- Ga-Al compound GaAl5 [P-3m1]: DFT (r2SCAN) ⟨V_Bader⟩(Ga) 18.5 Å3, ⟨V_Bader⟩(Al) 15.6 Å3
- C20H36NiS8 [P-1]: r2SCAN+rVV10 ⟨V_Bader⟩(Ni) 14.8 Å3, ⟨V_Bader⟩(C) 9.1 Å3, ⟨V_Bader⟩(H) 7.0 Å3, ⟨V_Bader⟩(S) 25.1 Å3
- NaScVCl6 [P-31c]: r2SCAN+U ⟨V_Bader⟩(Na) 9.7 Å3, ⟨V_Bader⟩(Sc) 9.6 Å3, ⟨V_Bader⟩(V) 11.4 Å3, ⟨V_Bader⟩(Cl) 31.0 Å3
- AgAu4Ge (silver gold germanide) [Amm2]: DFT (r2SCAN) ⟨V_Bader⟩(Ag) 15.6 Å3, ⟨V_Bader⟩(Au) 18.7 Å3, ⟨V_Bader⟩(Ge) 15.5 Å3
- Sr2AlGe (strontium aluminum germanide) [P2_1/m]: DFT (r2SCAN) ⟨V_Bader⟩(Sr) 22.8 Å3, ⟨V_Bader⟩(Al) 34.3 Å3, ⟨V_Bader⟩(Ge) 43.9 Å3
- Sr4Hf3SnO12 (strontium hafnium tin oxide) [P-1]: DFT (r2SCAN) ⟨V_Bader⟩(Sr) 16.2 Å3, ⟨V_Bader⟩(Hf) 9.7 Å3, ⟨V_Bader⟩(Sn) 9.7 Å3, ⟨V_Bader⟩(O) 13.9 Å3
- K3Mn2I8 (potassium manganese iodide) [R-3m]: r2SCAN+U+rVV10 ⟨V_Bader⟩(K) 25.3 Å3, ⟨V_Bader⟩(Mn) 15.4 Å3, ⟨V_Bader⟩(I) 55.4 Å3
- CaIr2O6 (calcium iridium oxide) [P-31m]: DFT (r2SCAN) ⟨V_Bader⟩(Ca) 12.3 Å3, ⟨V_Bader⟩(Ir) 11.6 Å3, ⟨V_Bader⟩(O) 13.4 Å3
- LaCeMo2O8 (lanthanum cerium molybdenum oxide) [I-4]: r2SCAN+U ⟨V_Bader⟩(La) 17.5 Å3, ⟨V_Bader⟩(Ce) 16.9 Å3, ⟨V_Bader⟩(Mo) 11.2 Å3, ⟨V_Bader⟩(O) 14.0 Å3
- Y4Pd12In [Im-3m]: DFT (r2SCAN) ⟨V_Bader⟩(Y) 14.4 Å3, ⟨V_Bader⟩(Pd) 19.4 Å3, ⟨V_Bader⟩(In) 16.1 Å3
- Cd1 Cl1 O2 Sb1 [P2_1/m]: DFT (r2SCAN) ⟨V_Bader⟩(Cd) 15.3 Å3, ⟨V_Bader⟩(Sb) 20.8 Å3, ⟨V_Bader⟩(O) 13.5 Å3, ⟨V_Bader⟩(Cl) 27.6 Å3
- K2CaUTe4 (potassium calcium uranium telluride) [P2/m]: r2SCAN+rVV10 ⟨V_Bader⟩(K) 22.5 Å3, ⟨V_Bader⟩(Ca) 14.9 Å3, ⟨V_Bader⟩(U) 23.2 Å3, ⟨V_Bader⟩(Te) 51.3 Å3
- KLuBeSe3 (potassium lutetium beryllium selenide) [Cmcm]: r2SCAN+rVV10 ⟨V_Bader⟩(K) 21.2 Å3, ⟨V_Bader⟩(Lu) 14.0 Å3, ⟨V_Bader⟩(Be) 2.6 Å3, ⟨V_Bader⟩(Se) 37.1 Å3
- Co2 O16 P5 [P2/c]: r2SCAN+U ⟨V_Bader⟩(Co) 6.9 Å3, ⟨V_Bader⟩(P) 2.8 Å3, ⟨V_Bader⟩(O) 15.0 Å3
- Pa3WN7 [C2221]: DFT (r2SCAN) ⟨V_Bader⟩(Pa) 16.1 Å3, ⟨V_Bader⟩(W) 10.2 Å3, ⟨V_Bader⟩(N) 13.0 Å3
- Zn-Ga compound Zn7Ga2 [P-31m]: DFT (r2SCAN) ⟨V_Bader⟩(Zn) 14.7 Å3, ⟨V_Bader⟩(Ga) 16.5 Å3
- NaTlZn2Br6 (sodium thallium zinc bromide) [C2/c]: r2SCAN+rVV10 ⟨V_Bader⟩(Na) 10.2 Å3, ⟨V_Bader⟩(Tl) 32.0 Å3, ⟨V_Bader⟩(Zn) 13.9 Å3, ⟨V_Bader⟩(Br) 40.5 Å3
- CsNaHg2Br6 [R-3]: r2SCAN+rVV10 ⟨V_Bader⟩(Cs) 38.9 Å3, ⟨V_Bader⟩(Na) 9.3 Å3, ⟨V_Bader⟩(Hg) 21.0 Å3, ⟨V_Bader⟩(Br) 38.0 Å3
- Eu1 O6 Sb1 Sr2 [P2_1/c]: DFT (r2SCAN) ⟨V_Bader⟩(Sr) 16.8 Å3, ⟨V_Bader⟩(Eu) 14.6 Å3, ⟨V_Bader⟩(Sb) 8.9 Å3, ⟨V_Bader⟩(O) 14.5 Å3
- Ti3Pd2Si3 [Cmcm]: DFT (r2SCAN) ⟨V_Bader⟩(Ti) 11.1 Å3, ⟨V_Bader⟩(Pd) 19.0 Å3, ⟨V_Bader⟩(Si) 16.2 Å3
- Ca-Cu compound Ca2Cu3 [Immm]: DFT (r2SCAN) ⟨V_Bader⟩(Ca) 15.2 Å3, ⟨V_Bader⟩(Cu) 22.9 Å3
- Pt4Si [I4/m]: DFT (r2SCAN) ⟨V_Bader⟩(Pt) 16.8 Å3, ⟨V_Bader⟩(Si) 7.0 Å3
- Mg-Ti-Pd compound Mg2TiPd3 [Cmmm]: DFT (r2SCAN) ⟨V_Bader⟩(Mg) 5.6 Å3, ⟨V_Bader⟩(Ti) 9.9 Å3, ⟨V_Bader⟩(Pd) 24.6 Å3
- SrCaCu2Sb2 [P-3m1]: DFT (r2SCAN) ⟨V_Bader⟩(Sr) 19.9 Å3, ⟨V_Bader⟩(Ca) 14.4 Å3, ⟨V_Bader⟩(Cu) 19.7 Å3, ⟨V_Bader⟩(Sb) 37.1 Å3
- Cu-Au-Zn compound Cu2Au8Zn3 [Cmmm]: DFT (r2SCAN) ⟨V_Bader⟩(Cu) 11.2 Å3, ⟨V_Bader⟩(Au) 21.2 Å3, ⟨V_Bader⟩(Zn) 11.0 Å3
- LuMn2O5 [Pbam]: r2SCAN+U ⟨V_Bader⟩(Lu) 11.6 Å3, ⟨V_Bader⟩(Mn) 7.6 Å3, ⟨V_Bader⟩(O) 11.7 Å3
- Cu2Mg3Si4O14 [C2/c]: DFT (r2SCAN) ⟨V_Bader⟩(Cu) 8.7 Å3, ⟨V_Bader⟩(Mg) 5.5 Å3, ⟨V_Bader⟩(Si) 2.7 Å3, ⟨V_Bader⟩(O) 15.3 Å3
- CaCu2Al5 [Immm]: DFT (r2SCAN) ⟨V_Bader⟩(Ca) 14.3 Å3, ⟨V_Bader⟩(Cu) 28.0 Å3, ⟨V_Bader⟩(Al) 13.3 Å3
- As1 Se1 Si1 [Pnna]: r2SCAN+rVV10 ⟨V_Bader⟩(Si) 11.8 Å3, ⟨V_Bader⟩(As) 27.8 Å3, ⟨V_Bader⟩(Se) 34.1 Å3
- In8GaBi2 [Immm]: DFT (r2SCAN) ⟨V_Bader⟩(In) 26.7 Å3, ⟨V_Bader⟩(Ga) 21.8 Å3, ⟨V_Bader⟩(Bi) 34.5 Å3
- CeYCl5 [P21/m]: r2SCAN+U ⟨V_Bader⟩(Ce) 21.5 Å3, ⟨V_Bader⟩(Y) 15.4 Å3, ⟨V_Bader⟩(Cl) 28.9 Å3
- KLa2AgS4 (potassium lanthanum silver sulfide) [Cmcm]: r2SCAN+rVV10 ⟨V_Bader⟩(K) 21.6 Å3, ⟨V_Bader⟩(Ag) 20.5 Å3, ⟨V_Bader⟩(La) 21.1 Å3, ⟨V_Bader⟩(S) 32.1 Å3